With r²SCAN, we obtain for RbCuSe4 (P2_12_12_1) a calculated electronic band gap of 1.24 eV.

With r²SCAN, we obtain for Au2InAl (P21/m) a calculated electronic band gap of 0.00 eV.

Calculations on CdZn2Te2Se (Cc) with HSE06+D3 yield a calculated electronic band gap of 1.97 eV.

With G0W0 with spin-orbit coupling, we obtain for NaMgAs (P4/nmm) a calculated electronic band gap of 2.27 eV.

Calculations on PbBi2O6 (P4_2/mnm) with HSE06 yield a calculated electronic band gap of 0.00 eV. When PbBi2O6 (PbSb2O6 type, P-31m) is measured, the optical gap is 1.92 eV (diffuse reflectance).

Calculations on SiSeS (P21/c) with HSE06 with spin-orbit coupling yield a calculated electronic band gap of 3.68 eV.

With an optimally tuned hybrid with spin-orbit coupling, we obtain for tristrontium aluminate (I4/mmm) a calculated electronic band gap of 4.84 eV. In the lab, Sr3Al2O6 (Pa-3) shows a band gap of 6.3 eV.

Calculations on ZnInAsSe (R3m) with HSE06 yield a calculated electronic band gap of 0.98 eV.